## MoSe3 [P21]
r2SCAN+rVV10 results
cell volume per atom: 24 Å3/atom

## PtTcO$_{4}$ [#109]
r²SCAN results
ρ$_{calc}$: 8.98 g/cc
energy relative to competing phases: 15 meV atom⁻¹
E$_{coh}$ per atom: 4.99 eV per atom

## HfSi$_{6}$ [#71]
r²SCAN results
E$_{form}$: 0.1 eV per atom

## Ti$_{2}$V$_{9}$O$_{12}$ [#5]
r2SCAN+U results
remark: the magnetic order is undecided
site magnetic moment (max.): 2.17 Bohr magnetons
saturation magnetic polarisation J$_{s}$: 0.00 T
energy of the lowest non-ferromagnetic order relative to the ferromagnetic state: -201 meV per magnetic atom

## V$_{2}$TcCo$_{3}$Si$_{2}$ [#224], double counting: fixed, bands: pbesol, kelvin: 600
PBEsol+DMFT at 600 K with a fixed double counting, paramagnetic results
gap in the paramagnetic DMFT spectral function: 0.0 eV
DMFT mass enhancement: 1.68
DMFT-calculated electronic heat capacity coefficient per f.u.: 49.3 mJ/(mol K²)
largest screened local moment along one axis from paramagnetic DMFT: 0.47 Bohr magnetons
highest DMFT-calculated instantaneous local moment along the quantization axis: 1.81 Bohr magnetons

## KV$_{3}$Te$_{3}$ [#2]
r2SCAN+rVV10 results
ρ$_{calc}$: 5.26 g/cc
energy relative to competing phases: 16 meV atom⁻¹
E$_{coh}$ per atom: 4.01 eV per atom

## Y$_{2}$Mg$_{3}$P$_{4}$ [#166]
r2SCAN+rVV10 results
net magnetic moment μ: 0.0 Bohr magnetons per atom

## Mn$_{3}$CoSb$_{5}$ [#36]
r2SCAN+rVV10 results
remark: the magnetic order is undecided
site magnetic moment (max.): 3.76 Bohr magnetons
saturation magnetic polarisation J$_{s}$: 0.00 T
absolute value of the spin polarization at E$_{F}$: 0.00 %
energy of the lowest non-ferromagnetic order relative to the ferromagnetic state: 0.0 meV per magnetic atom